| Formula | Space group | System | Method | Remark | Theoretical energy gap [eV] | experiment |
|---|---|---|---|---|---|---|
| LuGa2Al4P7 | Imm2, no. 44 | at 1 GPa | hybrid DFT (HSE06) | - | 1.74 | - |
| Sr3SiS | Pm-3m, no. 221 | - | hybrid DFT (HSE06) | - | 0.44 | - |
| Cd2Hg2Se3S | Pm | on the lattice of Mg2Hg2Se3S | hybrid DFT (HSE06) | - | 0.86 | - |
| ordered Hg0.5Zn0.5Se0.5Te0.5 | P-4m2, no. 115 | - | hybrid DFT (HSE06) | - | 0.72 | - |
| TiMoReS6 | P3m1, no. 156 | at 4 GPa | DFT (LDA) | - | 0.00 | - |
| Mg2PbHg4Te7 | R3m | on the lattice of Mg2CdHg4Te7 | DFT-PBEsol | doubtful: the gap is so narrow that the bands may be crossed or inverted | 0.07 | - |
| ordered WS1.5Te0.25Se0.25 | P1, no. 1 | - | HSE06+D3(BJ) | - | 1.46 | - |
| ZrVS3Se | Pm | -0.75% uniaxial strain along [010] | HISS | doubtful: the run may have ended in a false, metastable or unconverged electronic or spin state | 0.00 | - |
| Fe2MnPd | Fm-3m | at 5 GPa | PBEsol+SOC | - | 0.00 | - |
| Ni3Co | P63/mmc, no. 194 | +2.4% isotropic strain within the (0001) plane | DFT (r2SCAN) | - | 0.00 | - |
| Zr2Al3Ni | R-3m, no. 166 | at the lattice parameters of Zr2Fe3Ni | r2SCAN+rVV10 | - | 0.00 | - |
| SnS2 (tin(IV) sulfide) | R-3m, no. 166 | at 1 GPa | rev-vdW-DF2 | - | 1.02 | SnS2 (P-3m1) at ambient pressure: band gap = 2.28 eV (single crystal, 300 K, indirect, XPS and IPES) |
| ordered In0.5Al0.5BN2 | I-42m, no. 121 | - | hybrid DFT (HSE06) | - | 4.20 | - |
| Li3TaSSe3 | R3m | - | hybrid DFT (HSE06) | - | 3.68 | - |
| SiBi4Te7 | P-3m1, no. 164 | - | LC-ωPBE | - | 4.64 | - |
| AgAlSiS4 | C2, no. 5 | - | HSEsol | - | 3.07 | - |